Relaxed structures from a DFT study of interstitial Ga near the interface of amorphous HfO2 on amorphous In3GaZn2O8

They can include metastable forms and reference structures, such as a clean host or a free molecule. Learned potentials proposed many of the starting structures, and made any amorphous part.

A periodic cell (Ga11Hf40In30O160Zn20, charge +3), relaxed in r2SCAN:
261
Lattice="11 0 0 0 11 0 0 0 26.6804" pbc="T T T"
O 7.901 1.323 0.162
In 1.742 9.264 0.177
O 4.597 5.68 0.32
Zn 7.092 3.138 0.413
O 4.166 0.237 0.628
O 3.525 8.295 0.582
Ga 0.889 4.104 0.702
O 10.536 5.467 0.93
In 9.788 1.808 1.019
O 0.37 7.854 1.112
Zn 4.681 1.98 1.221
O 7.15 4.959 1.296
O 6.812 9.809 1.263
In 9.902 9.389 1.762
O 0.886 10.305 1.844
O 2.009 5.131 1.874
O 8.779 7.482 1.873
O 0.601 2.691 1.962
In 3.718 6.593 1.966
In 4.676 9.717 1.969
Zn 7.209 0.525 2.085
O 9.194 0.258 2.44
O 6.424 2.434 2.355
In 8.922 5.314 2.373
Ga 0.765 6.473 2.371
Zn 7.08 8.178 2.385
In 1.811 1.055 2.514
O 3.508 2.288 2.715
Zn 5.924 4.241 2.683
O 9.135 3.208 2.781
O 5.221 7.816 2.866
O 2.165 7.379 3.175
O 3.118 10.49 3.256
Zn 2.975 4.027 3.352
O 4.583 5.201 3.484
O 5.808 10.902 3.51
O 10.566 5.925 3.665
In 1.602 9.194 3.844
O 10.405 9.114 3.901
Zn 7.719 2.481 3.975
Zn 4.309 0.96 4.053
In 10.942 3.498 4.061
O 7.858 5.686 4.202
O 0.619 1.331 4.32
O 7.324 8.31 4.455
In 9.896 0.106 4.554
In 9.267 7.408 4.624
In 5.621 6.733 4.733
O 1.794 4.085 4.812
O 8.004 0.79 4.947
In 6.612 10.053 5.298
O 3.442 1.413 5.634
O 6.95 3.181 5.655
O 9.697 3.709 5.658
O 3.733 6.989 5.711
Ga 8.01 4.73 5.869
O 1.803 9.303 5.887
In 1.499 1.102 6.329
In 2.553 5.323 6.31
O 6.333 5.707 6.348
O 4.729 9.742 6.319
O 10.611 0.036 6.534
O 9.783 7.965 6.531
Ga 3.333 8.521 6.647
Zn 5.441 3.579 6.91
Ga 4.235 0.415 7.014
In 7.6 1.484 6.991
Zn 0.228 9.152 7.036
O 7.452 10.379 7.165
O 5.552 1.592 7.431
O 3.833 4.33 7.53
O 8.765 5.323 7.476
O 0.936 5.58 7.508
In 10.534 3.998 7.694
O 0.825 2.272 7.949
O 2.689 0.253 7.954
Ga 9.091 7.06 7.955
O 9.071 2.355 8.08
Zn 6.309 6.084 8.212
O 2.862 8.084 8.361
In 10.264 0.588 8.592
O 7.492 7.589 8.746
O 6.313 4.1 8.77
O 0.451 9.768 8.88
Zn 1.428 6.74 9.034
In 6.995 9.689 9.076
O 10.37 7.054 9.284
Zn 2.077 1.962 9.413
Zn 5.413 1.338 9.483
In 4.298 4.469 9.611
In 2.576 9.791 9.59
O 4.968 10.404 9.562
O 7.286 1.244 9.666
O 9.012 10.051 9.725
In 7.997 3.402 9.758
O 10.034 4.261 9.809
O 3.956 2.448 9.883
O 5.264 6.419 9.865
O 2.626 5.667 10.253
Ga 10.463 8.814 10.282
O 10.413 1.211 10.536
O 1.293 8.039 10.73
O 2.292 0.471 10.776
Ga 9.787 5.928 10.789
In 6.998 7.088 11.031
In 3.753 7.209 11.122
In 8.49 0.589 11.243
O 1.64 2.974 11.21
O 7.989 5.276 11.158
O 6.624 9.109 11.155
O 9.148 7.678 11.351
In 10.589 3.047 11.599
O 3.528 9.172 11.594
Ga 5.136 10.135 11.557
O 8.478 2.707 11.762
Zn 0.737 0.393 11.866
In 3.557 1.924 11.95
O 4.06 4.09 12.07
In 2.025 4.804 12.118
O 10.78 9.709 12.101
O 5.436 0.893 12.209
O 10.862 5.26 12.184
O 5.388 6.787 12.563
In 1.326 8.363 12.81
Zn 8.056 4.23 12.892
O 8.037 10.703 13.017
In 9.117 8.815 13.126
O 10.819 1.529 13.165
Ga 4.997 5.109 13.245
O 2.598 6.615 13.193
O 2.629 1.005 13.604
O 5.198 9.855 13.674
O 6.402 4.088 13.775
O 10.7 7.521 13.899
O 1.236 3.948 13.963
Zn 5.862 8.055 14.027
O 7.713 7.702 14.076
Hf 6.38 0.391 14.207
O 9.195 4.608 14.404
Hf 10.971 5.6 14.37
Zn 3.388 10.367 14.362
Zn 9.797 0.733 14.673
Hf 1.194 2.052 14.686
O 2.235 8.776 14.707
O 4.341 5.285 14.993
O 5.216 1.913 15.069
Hf 3.172 6.972 15.319
O 8.121 0.341 15.386
O 0.522 10.979 15.386
Zn 8.291 6.705 15.554
O 10.429 2.429 15.667
Hf 5.843 3.87 15.735
O 4.899 7.989 15.719
O 1.502 5.925 15.813
O 2.489 2.361 16.23
O 5.878 10.735 16.188
O 7.505 2.749 16.334
O 10.002 5.935 16.268
Hf 9.24 3.856 16.408
O 7.014 5.386 16.377
O 3.165 10.668 16.352
Hf 1.356 9.729 16.634
Hf 4.37 1.194 16.808
O 7.659 7.91 17.064
Hf 7.851 0.87 17.288
O 4.694 3.405 17.347
O 2.54 7.786 17.301
O 10.849 8.248 17.33
Hf 5.865 8.935 17.265
O 0.163 4.088 17.582
Hf 0.637 6.359 17.617
O 9.58 10.629 17.644
Hf 2.032 3.266 17.919
O 8.646 4.582 18.236
O 5.984 1.26 18.269
O 9.253 2.006 18.272
Hf 7.087 5.97 18.342
Hf 9.106 8.761 18.311
O 5.319 7.283 18.389
O 7.308 10.034 18.516
O 1.389 10.581 18.496
O 3.397 1.833 18.666
O 2.218 5.163 18.694
O 4.628 9.771 18.747
O 0.895 2.066 19.085
Hf 3.522 8.038 19.151
Hf 10.527 0.477 19.254
Hf 5.24 2.946 19.371
Hf 10.089 3.609 19.399
O 6.087 4.722 19.431
O 10.702 5.833 19.5
O 8.378 7.121 19.457
O 1.479 7.682 19.757
Hf 2.626 0.522 20.048
O 10.134 9.348 19.961
Hf 6.248 10.936 20.132
O 6.817 2.185 20.475
Hf 1.563 5.73 20.6
O 3.69 6.598 20.577
O 4.579 1.004 20.726
O 9.885 1.9 20.703
O 8.783 4.411 20.787
O 2.961 9.554 20.763
O 0.753 0.075 20.989
O 0.558 3.958 20.988
O 4.272 3.637 21.058
Hf 9.351 6.291 21.086
O 7.978 10.85 21.105
Hf 0.767 9 21.222
O 2.348 1.852 21.642
O 5.844 9.497 21.589
Hf 7.523 3.307 21.905
O 0.144 6.917 21.912
Hf 0.387 2.096 22.007
O 8.039 7.55 22.003
Hf 4.447 5.443 22.064
O 6.465 5.054 22.32
O 2.345 5.596 22.492
Hf 8.075 9.506 22.494
Hf 4.138 2.139 22.584
Hf 4.095 9.162 22.567
O 10.127 9.346 22.779
O 2.033 8.514 22.881
O 4.111 0.092 23.127
O 8.93 5.396 23.124
O 6.213 2.175 23.225
O 4.842 7.237 23.19
O 8.88 2.534 23.257
O 0.431 0.705 23.626
O 4.142 4.046 23.558
Hf 7.271 6.471 23.625
O 0.447 3.225 23.758
Hf 1.37 6.803 23.752
O 7.167 8.506 24.171
O 8.502 10.784 24.294
Hf 9.734 4.109 24.496
O 3.219 1.96 24.556
Hf 10.512 10.221 24.609
Hf 7.518 1.625 24.663
O 4.077 9.184 24.735
O 5.816 5.693 24.943
O 10.92 5.854 24.89
O 2.833 6.228 25.081
Hf 4.032 0.184 25.207
Hf 1.137 1.866 25.2
O 0.486 8.395 25.201
O 6.126 0.128 25.269
O 7.999 3.503 25.383
Hf 4.466 7.351 25.401
Hf 3.943 4.206 25.516
O 8.328 6.328 25.606
O 2.042 10.908 25.643
Hf 7.259 9.565 25.905
O 10.695 0.617 26.151
O 10.643 3.182 26.2
O 2.223 3.456 26.286
Hf 10.105 7.081 26.277
O 9.255 9.124 26.312
O 5.256 2.955 26.354
O 6.185 7.857 26.531
Ga 6.677 6.044 26.579

A periodic cell (Ga11Hf40In30O160Zn20, charge +3), relaxed in r2SCAN:
261
Lattice="11 0 0 0 11 0 0 0 26.6804" pbc="T T T"
O 6.051 8.206 0.019
Ga 7.122 6.705 0.194
In 1.665 9.343 0.228
O 4.279 5.647 0.283
O 5.106 10.912 0.472
O 3.384 8.242 0.636
Ga 0.728 4.103 0.749
In 9.536 1.861 0.904
O 10.465 5.483 0.903
Zn 4.969 1.754 1.147
O 6.993 5.093 1.177
O 0.225 7.906 1.183
O 8.486 7.259 1.505
O 7.517 9.746 1.491
In 9.696 9.535 1.672
O 0.471 2.672 1.941
In 4.631 9.511 1.935
O 0.713 10.277 1.891
O 1.872 5.075 1.957
In 3.603 6.485 2.034
In 1.75 1.041 2.218
In 8.802 5.268 2.344
Zn 7.207 0.453 2.373
Zn 5.844 4.1 2.378
Ga 0.671 6.485 2.384
O 9.234 0.484 2.479
O 3.515 2.16 2.463
O 6.371 2.272 2.487
Zn 7.119 8.213 2.604
O 9.043 3.233 2.741
O 5.235 7.667 2.839
O 3.051 10.441 2.992
O 2.077 7.385 3.19
Zn 2.971 3.833 3.302
O 4.569 5.032 3.396
O 5.733 10.654 3.493
O 10.435 5.963 3.635
In 1.463 9.245 3.73
O 10.197 9.1 3.817
Zn 4.231 0.844 3.883
Zn 7.687 2.502 4
In 10.919 3.402 3.992
O 0.661 1.266 4.242
O 7.802 5.667 4.212
In 9.878 0.128 4.534
O 7.298 8.212 4.558
In 5.615 6.538 4.689
In 9.268 7.369 4.732
O 1.791 3.965 4.776
O 7.927 0.717 4.918
In 6.574 9.975 5.346
O 3.462 1.344 5.508
O 9.703 3.666 5.612
O 6.975 3.135 5.704
O 3.725 6.895 5.652
O 1.78 9.271 5.764
Ga 8.011 4.692 5.863
In 1.505 1.16 6.248
In 2.537 5.236 6.265
O 4.689 9.692 6.303
O 6.302 5.616 6.376
O 10.621 0.058 6.503
Ga 3.292 8.455 6.535
O 9.808 8.009 6.583
Ga 4.21 0.392 6.934
Zn 5.446 3.562 6.924
In 7.587 1.436 6.992
Zn 0.286 9.189 7.02
O 7.436 10.339 7.187
O 5.528 1.548 7.412
O 8.808 5.349 7.412
O 3.803 4.266 7.526
O 0.935 5.558 7.469
In 10.527 3.985 7.672
O 2.673 0.272 7.893
O 0.831 2.278 7.914
Ga 9.111 7.067 7.977
O 9.059 2.341 8.067
Zn 6.309 6.077 8.219
O 2.799 8.091 8.263
In 10.284 0.591 8.572
O 6.312 4.091 8.783
O 7.5 7.564 8.757
O 0.463 9.781 8.869
Zn 1.44 6.727 8.994
In 6.997 9.67 9.101
O 10.395 7.037 9.293
Zn 5.392 1.3 9.448
Zn 2.094 1.952 9.373
In 2.604 9.786 9.546
In 4.291 4.464 9.604
O 4.946 10.37 9.577
O 7.271 1.216 9.662
O 9.024 10.039 9.72
In 7.989 3.375 9.765
O 10.016 4.253 9.792
O 3.963 2.44 9.875
O 5.255 6.423 9.866
O 2.623 5.667 10.24
Ga 10.486 8.812 10.275
O 10.412 1.21 10.521
O 2.298 0.462 10.743
O 1.32 8.049 10.71
Ga 9.787 5.918 10.791
In 6.997 7.074 11.045
In 3.747 7.201 11.142
In 8.496 0.572 11.236
O 1.644 2.969 11.19
O 7.991 5.264 11.167
O 6.627 9.1 11.167
O 9.154 7.671 11.344
In 10.593 3.041 11.585
O 3.525 9.167 11.615
Ga 5.134 10.126 11.575
Zn 0.747 0.395 11.844
O 8.479 2.692 11.764
In 3.56 1.917 11.932
O 4.064 4.09 12.063
In 2.026 4.798 12.109
O 10.792 9.708 12.089
O 5.438 0.889 12.215
O 10.862 5.243 12.179
O 5.393 6.785 12.571
In 1.35 8.377 12.798
Zn 8.069 4.219 12.903
O 8.05 10.698 13.022
In 9.13 8.808 13.118
O 10.842 1.531 13.16
Ga 4.998 5.104 13.247
O 2.6 6.615 13.187
O 2.646 1.007 13.597
O 5.215 9.856 13.685
O 6.412 4.103 13.787
O 10.721 7.519 13.881
O 1.255 3.957 13.964
Zn 5.876 8.053 14.039
O 7.727 7.698 14.077
Hf 6.389 0.404 14.209
O 9.207 4.612 14.414
Hf 10.985 5.605 14.372
Zn 3.403 10.373 14.366
Zn 9.816 0.747 14.676
Hf 1.216 2.058 14.684
O 2.247 8.784 14.708
O 4.344 5.296 14.994
O 5.232 1.933 15.083
Hf 3.18 6.986 15.326
O 8.13 0.391 15.384
O 0.541 10.994 15.393
Zn 8.297 6.712 15.567
O 10.459 2.447 15.671
Hf 5.853 3.896 15.749
O 4.909 7.998 15.729
O 1.513 5.938 15.825
O 2.511 2.375 16.231
O 5.891 10.753 16.193
O 7.518 2.785 16.349
O 10.015 5.952 16.269
Hf 9.265 3.868 16.424
O 6.999 5.423 16.4
O 3.186 10.681 16.357
Hf 1.376 9.745 16.645
Hf 4.381 1.215 16.814
O 7.667 7.934 17.067
Hf 7.86 0.903 17.291
O 2.55 7.807 17.31
O 10.855 8.272 17.329
Hf 5.874 8.954 17.272
O 4.707 3.445 17.369
O 0.178 4.122 17.598
Hf 0.645 6.388 17.627
O 9.587 10.667 17.639
Hf 2.048 3.293 17.915
O 8.658 4.618 18.244
O 5.986 1.289 18.276
O 9.27 2.048 18.267
Hf 9.109 8.801 18.307
Hf 7.096 5.993 18.366
O 5.327 7.307 18.409
O 7.314 10.064 18.507
O 1.413 10.601 18.507
O 3.412 1.863 18.678
O 2.239 5.184 18.718
O 4.651 9.8 18.77
O 0.915 2.092 19.07
Hf 10.546 0.515 19.248
Hf 3.536 8.071 19.177
Hf 5.24 2.976 19.393
Hf 10.098 3.647 19.419
O 6.124 4.744 19.494
O 10.708 5.86 19.517
O 8.378 7.168 19.472
O 1.493 7.705 19.759
O 10.16 9.391 19.936
Hf 2.642 0.554 20.065
Hf 6.244 10.977 20.127
O 6.835 2.228 20.453
Hf 1.557 5.749 20.603
O 3.719 6.674 20.641
O 9.923 1.92 20.698
O 4.588 1.054 20.759
O 8.795 4.477 20.796
O 2.985 9.587 20.775
O 0.77 0.11 21.003
O 0.563 3.969 21.012
O 4.316 3.692 21.118
Hf 9.332 6.359 21.119
O 7.98 10.875 21.063
Hf 0.759 9.035 21.209
O 2.353 1.915 21.63
O 5.845 9.57 21.661
Hf 7.455 3.428 21.871
O 0.147 6.947 21.902
Hf 0.402 2.106 22.031
O 8 7.627 22.026
Hf 4.44 5.496 22.129
O 6.445 5.162 22.422
O 2.329 5.611 22.494
Hf 7.978 9.576 22.508
Hf 4.12 2.191 22.628
Hf 4.07 9.185 22.619
O 10.113 9.335 22.741
O 2.032 8.55 22.861
O 8.915 5.491 23.139
O 4.003 0.108 23.151
O 6.186 2.31 23.173
O 8.868 2.647 23.168
O 4.882 7.274 23.314
O 4.138 4.112 23.638
O 0.575 0.635 23.698
Hf 7.261 6.632 23.696
Hf 1.367 6.852 23.725
O 0.436 3.206 23.788
O 8.546 10.901 24.137
O 7.187 8.654 24.295
Hf 9.754 4.158 24.439
Hf 7.544 1.663 24.556
O 3.157 1.967 24.562
Hf 10.427 10.2 24.556
O 3.906 9.212 24.823
O 6.097 0.212 24.862
O 10.951 5.889 24.881
O 2.811 6.262 25.014
Hf 4.091 0.196 25.22
O 5.997 5.919 25.243
O 0.576 8.481 25.228
Hf 1.109 1.826 25.285
O 8.056 3.475 25.389
O 8.412 6.455 25.534
Hf 4.443 7.346 25.531
Hf 3.661 4.232 25.56
Hf 7.214 9.924 26.044
O 10.772 0.51 26.168
O 10.527 3.128 26.182
Zn 6.524 4.185 26.161
O 9.245 9.154 26.175
O 5.06 2.982 26.344
O 2.029 3.467 26.31
Hf 10.157 7.155 26.259
O 2.372 0.313 26.435
O 7.898 0.951 26.546

A periodic cell (Ga11Hf40In30O160Zn20, charge +3), relaxed in r2SCAN:
261
Lattice="11 0 0 0 11 0 0 0 26.6804" pbc="T T T"
Ga 6.944 6.333 0.048
O 6.107 8.075 0.009
In 1.657 9.366 0.224
Zn 7.023 3.075 0.296
O 4.42 5.684 0.373
O 5.112 10.88 0.52
O 3.381 8.268 0.65
Ga 0.849 4.128 0.698
In 9.728 1.823 0.936
O 10.536 5.477 0.913
Zn 4.795 1.689 1.209
O 7.045 4.855 1.19
O 0.17 7.926 1.193
O 8.436 7.122 1.392
O 7.55 9.703 1.455
In 9.705 9.523 1.688
O 0.561 2.701 1.93
O 0.727 10.287 1.908
O 1.917 5.093 1.968
In 3.594 6.52 2.049
In 4.604 9.523 1.988
Zn 7.206 0.457 2.216
In 1.76 1.039 2.299
O 6.443 2.347 2.311
In 8.827 5.248 2.34
Ga 0.656 6.482 2.362
O 9.238 0.469 2.48
Zn 5.791 4.161 2.492
Zn 7.105 8.091 2.455
O 3.518 2.17 2.574
O 9.105 3.215 2.762
O 5.218 7.688 2.857
O 3.045 10.443 3.074
O 2.049 7.391 3.188
Zn 2.947 3.873 3.334
O 4.535 5.077 3.48
O 5.753 10.734 3.458
O 10.439 5.961 3.64
O 10.194 9.1 3.831
In 1.438 9.232 3.756
Zn 4.228 0.818 3.977
Zn 7.695 2.477 3.953
In 10.925 3.432 4.015
O 7.799 5.661 4.202
O 0.651 1.285 4.261
In 9.873 0.133 4.537
O 7.295 8.224 4.471
In 5.62 6.593 4.72
In 9.245 7.367 4.72
O 1.777 3.996 4.808
O 7.931 0.734 4.912
In 6.591 9.984 5.294
O 3.454 1.381 5.564
O 9.695 3.665 5.628
O 6.952 3.137 5.651
O 3.721 6.933 5.662
O 1.766 9.295 5.786
Ga 8.006 4.684 5.854
In 1.496 1.138 6.275
In 2.541 5.271 6.284
O 4.688 9.722 6.261
O 6.307 5.625 6.377
O 10.604 0.054 6.508
Ga 3.29 8.491 6.548
O 9.789 8.001 6.574
Zn 5.443 3.568 6.912
Ga 4.221 0.401 6.97
In 7.582 1.443 6.971
Zn 0.26 9.181 7.028
O 7.418 10.341 7.159
O 5.536 1.567 7.423
O 8.794 5.34 7.416
O 3.811 4.288 7.527
O 0.93 5.563 7.482
In 10.524 3.985 7.677
O 2.674 0.255 7.907
O 0.82 2.269 7.928
Ga 9.101 7.059 7.974
O 9.047 2.338 8.062
Zn 6.312 6.069 8.226
O 2.805 8.095 8.27
In 10.267 0.59 8.579
O 6.311 4.085 8.779
O 7.494 7.568 8.753
O 0.453 9.779 8.871
Zn 1.436 6.731 9.006
In 6.992 9.676 9.085
O 10.384 7.036 9.292
Zn 2.08 1.951 9.39
Zn 5.398 1.311 9.465
In 4.29 4.462 9.606
In 2.593 9.78 9.558
O 4.948 10.378 9.562
O 7.273 1.209 9.667
O 9.015 10.037 9.716
In 7.986 3.37 9.764
O 10.013 4.248 9.794
O 3.956 2.438 9.876
O 5.257 6.415 9.871
O 2.623 5.666 10.243
Ga 10.476 8.81 10.276
O 10.405 1.206 10.527
O 1.31 8.047 10.709
O 2.292 0.459 10.751
Ga 9.782 5.914 10.79
In 6.997 7.077 11.044
In 3.752 7.193 11.15
In 8.49 0.567 11.244
O 1.638 2.966 11.195
O 7.987 5.264 11.166
O 6.624 9.103 11.156
O 9.149 7.67 11.347
In 10.586 3.038 11.594
O 3.526 9.164 11.602
Ga 5.133 10.125 11.569
O 8.473 2.69 11.765
Zn 0.741 0.391 11.851
In 3.556 1.914 11.938
O 4.062 4.087 12.065
In 2.023 4.795 12.11
O 10.786 9.704 12.09
O 5.434 0.885 12.211
O 10.86 5.242 12.177
O 5.396 6.781 12.576
In 1.345 8.371 12.799
Zn 8.062 4.218 12.902
O 8.046 10.691 13.027
In 9.128 8.803 13.124
O 10.833 1.525 13.163
O 2.603 6.612 13.182
Ga 4.997 5.1 13.251
O 2.639 1.001 13.598
O 5.209 9.85 13.68
O 6.408 4.094 13.79
O 10.718 7.516 13.881
O 1.249 3.95 13.963
Zn 5.874 8.05 14.044
O 7.725 7.696 14.083
Hf 6.386 0.394 14.215
O 9.207 4.603 14.409
Hf 10.982 5.6 14.372
Zn 3.399 10.367 14.367
Zn 9.812 0.737 14.681
Hf 1.21 2.052 14.687
O 2.245 8.776 14.705
O 4.341 5.29 14.996
O 5.231 1.923 15.084
Hf 3.18 6.981 15.328
O 8.126 0.38 15.39
O 0.537 10.982 15.392
Zn 8.295 6.711 15.573
O 10.453 2.435 15.672
O 4.909 7.992 15.734
Hf 5.85 3.888 15.753
O 1.512 5.934 15.82
O 2.507 2.366 16.229
O 5.886 10.737 16.192
O 10.014 5.945 16.264
O 7.515 2.777 16.351
Hf 9.262 3.862 16.418
O 6.999 5.415 16.398
O 3.18 10.671 16.356
Hf 1.371 9.736 16.648
Hf 4.377 1.203 16.814
O 7.668 7.926 17.075
Hf 7.86 0.896 17.297
O 2.55 7.797 17.311
O 10.855 8.261 17.335
Hf 5.873 8.945 17.281
O 4.694 3.434 17.367
O 0.182 4.113 17.587
Hf 0.646 6.374 17.628
O 9.587 10.656 17.646
Hf 2.054 3.287 17.915
O 8.669 4.614 18.233
O 5.983 1.277 18.272
O 9.269 2.038 18.27
Hf 9.113 8.79 18.318
Hf 7.103 5.982 18.366
O 5.328 7.293 18.413
O 7.315 10.057 18.521
O 1.411 10.592 18.507
O 3.409 1.847 18.675
O 2.232 5.18 18.713
O 4.643 9.784 18.769
O 0.914 2.086 19.066
Hf 3.533 8.052 19.175
Hf 10.549 0.504 19.254
Hf 5.237 2.961 19.391
Hf 10.111 3.636 19.41
O 6.132 4.719 19.474
O 10.714 5.85 19.517
O 8.379 7.157 19.48
O 1.492 7.701 19.764
O 10.159 9.38 19.949
Hf 2.642 0.54 20.063
Hf 6.256 10.968 20.14
O 6.839 2.209 20.446
Hf 1.561 5.746 20.615
O 3.696 6.632 20.625
O 4.59 1.04 20.749
O 9.927 1.913 20.698
O 8.797 4.462 20.77
O 2.986 9.573 20.783
O 0.771 0.098 21.006
O 0.572 3.959 21.008
O 4.308 3.682 21.109
Hf 9.342 6.343 21.121
O 7.985 10.869 21.099
Hf 0.765 9.019 21.223
O 2.358 1.894 21.632
O 5.856 9.55 21.651
Hf 7.474 3.414 21.853
O 0.152 6.941 21.911
Hf 0.406 2.105 22.033
O 8.015 7.607 22.043
Hf 4.424 5.485 22.137
O 6.438 5.139 22.378
O 2.325 5.6 22.517
Hf 7.993 9.554 22.524
Hf 4.128 2.179 22.619
Hf 4.075 9.187 22.611
O 10.116 9.341 22.756
O 2.031 8.542 22.883
O 8.909 5.442 23.101
O 4.08 0.107 23.158
O 6.205 2.267 23.15
O 8.879 2.624 23.16
O 4.85 7.288 23.269
O 4.162 4.091 23.644
O 0.604 0.645 23.712
Hf 7.242 6.559 23.678
O 0.432 3.21 23.782
Hf 1.385 6.835 23.77
O 8.553 10.877 24.196
O 7.164 8.603 24.29
Hf 7.557 1.667 24.521
O 3.179 1.928 24.532
Hf 9.733 4.159 24.457
Hf 10.459 10.206 24.563
O 3.936 9.237 24.825
O 6.156 0.186 24.941
O 10.923 5.905 24.886
O 5.88 5.876 25.147
O 2.834 6.28 25.07
Hf 4.137 0.217 25.233
Hf 1.183 1.877 25.264
O 0.568 8.483 25.253
O 8.027 3.49 25.36
O 8.376 6.349 25.494
Hf 4.441 7.386 25.519
Hf 3.945 4.252 25.611
Hf 7.204 9.768 26.015
O 10.82 0.523 26.175
O 10.616 3.158 26.186
O 9.24 9.145 26.163
O 2.188 3.543 26.262
Hf 10.078 7.133 26.281
O 5.153 2.826 26.365
O 2.42 0.334 26.459
O 7.888 1.185 26.673
